Calculated properties

crystal	space group	case	method	remark	result
lanthanum ditelluride (LaTe2)	Pma2	(100)-oriented surface, 11.3 Å thick	PBEsol	-	average nearest-neighbor distance 3.178 angstrom; geometric slab thickness excluding atomic radii 9.587 angstrom; closest atom–atom distance 3.140 angstrom
titania(B)	-	(001)-oriented surface, 18.8 Å thick	r2SCAN	-	average nearest-neighbor distance 1.856 angstrom; geometric slab thickness excluding atomic radii 17.20 angstrom; closest atom–atom distance 1.768 angstrom
Tl3Th	-	(111) surface slab, thickness of about 11 Å, with substitution of the outermost Th by Lu	PBEsol	-	average nearest-neighbor distance 3.201 angstrom; thickness between the outermost atoms 8.552 angstrom; minimum distance d_min from a substitution site to any atom in the rest of the slab 3.103 angstrom
Al2RuN3	Pmmn	(010)-oriented surface, 4.2 Å thick	PBEsol	-	average nearest-neighbor distance 1.992 angstrom; geometric slab thickness excluding atomic radii 2.351 angstrom; closest atom–atom distance 1.950 angstrom
delta-Ni3Sb	-	(100)-oriented surface, 6.4 Å thick	PBE	-	average nearest-neighbor distance 2.572 angstrom; geometric slab thickness excluding atomic radii 4.531 angstrom; closest atom–atom distance 2.546 angstrom
niobium phosphide (NbP)	I4_1md	(110)-oriented surface, 8.3 Å thick	PBE	-	average nearest-neighbor distance 2.481 angstrom; geometric slab thickness excluding atomic radii 7.231 angstrom; closest atom–atom distance 2.394 angstrom
2H-WSSe	P63mc	sheet, 3 layers	PBE+D3(BJ)	-	average nearest-neighbor distance 2.454 angstrom; thickness between the outermost atoms 15.77 angstrom; average interlayer spacing 6.253 angstrom
ordered ZrSi0.5Ge0.5	Pmn2_1	(100)-oriented surface, 9.6 Å thick	PBEsol	-	average nearest-neighbor distance 2.589 angstrom; geometric slab thickness excluding atomic radii 7.867 angstrom; closest atom–atom distance 2.467 angstrom
hcp Zn	P63/mmc	(10-10) surface, 9.1 Å film	PBE	-	average nearest-neighbor distance 2.626 angstrom; geometric slab thickness excluding atomic radii 7.274 angstrom; closest atom–atom distance 2.626 angstrom
C49 zirconium disilicide	-	(001)-oriented surface, 9.2 Å thick	PBE	-	average nearest-neighbor distance 2.541 angstrom; geometric slab thickness excluding atomic radii 7.609 angstrom; closest atom–atom distance 2.374 angstrom
CrTiN2	P4/mmm	(110)-oriented surface, 4.2 Å thick	PBE	-	average nearest-neighbor distance 2.032 angstrom; geometric slab thickness excluding atomic radii 2.169 angstrom; closest atom–atom distance 1.982 angstrom
zirconium mononitride (ZrN)	-	(10-10) surface slab, thickness of about 11 Å, with substitution of the outermost N by C	PBEsol	-	average nearest-neighbor distance 2.250 angstrom; thickness between the outermost atoms 9.651 angstrom; minimum distance d_min from a substitution site to any atom in the rest of the slab 2.200 angstrom
NiVSi	F-43m	(110)-oriented surface, 9.6 Å thick	PBEsol	-	average nearest-neighbor distance 2.298 angstrom; geometric slab thickness excluding atomic radii 7.809 angstrom; closest atom–atom distance 2.251 angstrom
Fe4Co	C2/m	(100) surface, 6.9 Å film	PBEsol	doubtful	average nearest-neighbor distance 2.316 angstrom; geometric slab thickness excluding atomic radii 5.997 angstrom; closest atom–atom distance 2.278 angstrom
GeBiSbSe4	R3m	sheet, 1 layer	rev-vdW-DF2	-	average nearest-neighbor distance 2.804 angstrom; thickness between the outermost atoms 10.62 angstrom; lattice parameter a 4.030 angstrom
MnP-type NiSi	Pnma	(100) surface, 7.8 Å film	PBE	-	average nearest-neighbor distance 2.286 angstrom; geometric slab thickness excluding atomic radii 6.836 angstrom; closest atom–atom distance 2.250 angstrom